First-principles data

Calculations on MgLiP (space group Pnma, #62) with GGA-PBE yield an atomic volume of 15.9 Å^3/atom.
With MACE-MPA-0 (machine-learned potential), we obtain for Ti2MnFe (space group P4/mmm, #123) an atomic volume of 13.0 Å^3/atom.